First-principles data

α-cristobalite SiO2(101) surface with 2.4 OSi(CH3)3 and 2.4 OH groups per nm², surface O atom (bonded to H and Si, and to In of the adsorbate; 3.4 Å below the adsorbate-free surface's top heavy atom) beside intact adsorbed InCl3, coverage 0.61 × 10¹⁴ cm⁻² by r2SCAN on r2SCAN+rVV10 geometries (remark: one of several forms of this termination) => ground-state QTAIM charge of O -1.46 e, Q_Bader of O (final state, incl. core-hole charge) -0.95 e
alpha-quartz GeO2, P_Ge-Y_Ge pair, net charge 0 e by DFT-r2SCAN => Bader atomic charge at a single O site (distance to defect centre: 4.7 Å) -1.26 e, Bader atomic charge at a single Ge site (distance to defect centre: 4.7 Å) 2.54 e, Bader atomic charge at a single O site (distance to defect centre: 5.0 Å) -1.26 e
monoclinic HfO2 [P21/c], Al_Hf-Sr_Hf pair, charge -3, atom: O with 1 Al at 1.80 Å, 1 Hf at 2.01 Å and 1 Sr at 2.37 Å, 1.8 Å from the defect by DFT-r2SCAN => O Bader charge q (ground state) -1.44 e, change in O Bader charge relative to the perfect crystal -0.15 e
zircon-type HfSiO4, B_Si-H_i pair, net charge 0 e by DFT-r2SCAN => Bader atomic charge at a single O site (distance to defect centre: 2.9 Å) -1.48 e, Bader atomic charge at a single O site (distance to defect centre: 3.1 Å) -1.48 e, Bader atomic charge at a single Si site (distance to defect centre: 3.1 Å) 3.19 e, Hf Bader charge averaged over 2 atoms located 3.2 Å from the center of the defect 2.74 e, Bader atomic charge at a single Hf site (distance to defect centre: 3.3 Å) 2.72 e, Bader atomic charge at a single O site (distance to defect centre: 3.7 Å) -1.48 e
hydroxylated (0001) surface of wurtzite ZnO with 5.6 bridging OH groups per nm², surface O atom (bonded to H and 2 Zn; accepting an H bond from O; 0.1 Å above the adsorbate-free surface's top heavy atom) beside the adsorbed product of the step O-H* + Ta(NMe2)5 → O-Ta(NMe2)4* + HNMe2, coverage 0.92 × 10¹⁴ cm⁻² by r2SCAN on r2SCAN+rVV10 geometries (remark: the slab has an unscreened polarization field; the product may have lower forms) => ground-state QTAIM charge of O -1.27 e, Q_Bader of O (final state, incl. core-hole charge) -0.84 e
clean (1-102)-oriented α-Al2O3 surface, O atom (bonded to H and C, and to Al of the surface; donating 2 H bonds to O) of intact adsorbed acetylacetone (enol), coverage 0.82 × 10¹⁴ cm⁻² by r2SCAN on r2SCAN+rVV10 geometries (remark: at best metastable, as a reacted form is lower) => ground-state QTAIM charge of O -1.31 e, Q_Bader of O (final state, incl. core-hole charge) -0.81 e, Bader electrons gained by the adsorbate upon core-hole creation (overestimates the charge transfer) 0.18
m-ZrO2, La_Zr-Ti_Zr pair, net charge -1 e by DFT-r2SCAN => O Bader charge averaged over 2 atoms located 3.1 Å from the center of the defect -1.35 e, O Bader charge averaged over 2 atoms located 3.2 Å from the center of the defect -1.29 e, Bader atomic charge at a single O site (distance to defect centre: 3.3 Å) -1.31 e, Bader atomic charge at a single O site (distance to defect centre: 3.5 Å) -1.33 e, O Bader charge averaged over 2 atoms located 4.0 Å from the center of the defect -1.35 e, Bader atomic charge at a single O site (distance to defect centre: 4.3 Å) -1.36 e
OH-terminated bixbyite In2O3(111) with a bridging OH density of 3.4 nm⁻², O atom (in C2H6InO3; bonded to 2 O) of the adsorbed product of the step O-InMe2* + O3 → O-InMe(CH2-OOOH)* (earlier: InMe3 binds at O-H and loses Me as CH4), coverage 0.56 × 10¹⁴ cm⁻² by r2SCAN on r2SCAN+rVV10 geometries (remark: the product may have lower forms) => ground-state QTAIM charge of O -0.16 e
Ir(111), with a quarter layer of O in fcc hollows (2×2), surface O atom (bonded to Ir, and to S of the adsorbate; 0.9 Å above the adsorbate-free surface's top heavy atom) beside reacted SOCl2 (split into ClOS (on Ir and O) and Cl (on Ir)), coverage 0.98 per nm² by r2SCAN on r2SCAN+rVV10 geometries (remark: other products may be lower) => ground-state QTAIM charge of O -1.16 e, Q_Bader of O (final state, incl. core-hole charge) -0.76 e
bare anatase TiO2(101), O atom (bonded to 2 H, and to Ti of the surface; donating 2 H bonds to O) of intact adsorbed H2O, coverage 0.86 per nm² by r2SCAN on r2SCAN+rVV10 geometries => ground-state QTAIM charge of O -1.28 e, Q_Bader of O (final state, incl. core-hole charge) -0.82 e, Bader electrons gained by the adsorbate upon core-hole creation (overestimates the charge transfer) 0.17
Si0.5Ge0.5(100)-(2×1), with one Cl on each dimer atom, O atom (bonded to Ru, and to Si of the surface; one of 2 alike) of intact adsorbed RuO4, coverage 0.82 per nm² by r2SCAN on r2SCAN+rVV10 geometries (remark: one random arrangement of the alloy; at best metastable, as a reacted form is lower; a bond of the surface opens) => ground-state QTAIM charge of O -1.19 e, range of initial-state O 1s core-level shifts among like atoms (max − min) 0.08 eV
beta-Ga2O3, Li_Ga-H_i pair, charge -1, on the Ga site with 4 O at 1.84 to 1.87 Å, atom: O with 1 H at 0.97 Å, 2 Ga at 1.99 Å and 1 Li at 2.05 Å, 1.0 Å from the defect by DFT-r2SCAN => O Bader charge q (ground state) -1.32 e, change in O Bader charge relative to the perfect crystal -0.02 e
fluorinated rutile SnO2(110), with 4.7 terminal F and 4.7 bridging F per nm², O atom (in Cl2MoO2; bonded to Mo) of reacted MoO2Cl2 (turned into Cl2FMoO2 (with F from the slab, on F and Sn)), coverage 0.78 per nm² by r2SCAN on r2SCAN+rVV10 geometries (remark: other products may be lower) => ground-state QTAIM charge of O -0.67 e, Q_Bader of O (final state, incl. core-hole charge) -0.45 e, Bader electrons gained by the adsorbate upon core-hole creation (overestimates the charge transfer) 0.24
(0001) face of hexagonal-phase La2O3 after hydroxylation, with OH at an areal density of 10.0 nm⁻², surface O atom (bonded to 3 La, and to Zr of the adsorbate; 0.1 Å below the adsorbate-free surface's top heavy atom) beside the adsorbed product of the step O-H* + O-Zr(C5H5)(NMe2)2* → (O)2Zr(C5H5)(NMe2)* + HNMe2 (earlier: ZrCp(NMe2)3 binds at O-H and loses NMe2 as HNMe2), coverage 0.83 × 10¹⁴ cm⁻² by r2SCAN on r2SCAN+rVV10 geometries (remark: one of several forms of this termination; the surface is metastable, as it has a lower form; the product may have lower forms; a little less sure, as it converged slowly) => Q_Bader of O (final state, incl. core-hole charge) -0.80 e
RuTi [Pm-3m], O migration by the interstitial mechanism, at the highest saddle for diffusion in three dimensions, O next to 2 Ti and 3 Ru by DFT-r2SCAN => QTAIM atomic charge q(O) -1.18 e, V_Bader(O) 8.2 Å^3